First-principles data

CoGaAl2 (space group P-3m1) by DFT (r2SCAN) → magnetic moment per atom 0.09 μB per atom
PtHg₃ (space group P4/nmm) by DFT (r2SCAN) → magnetic moment per atom 0.00 μB per atom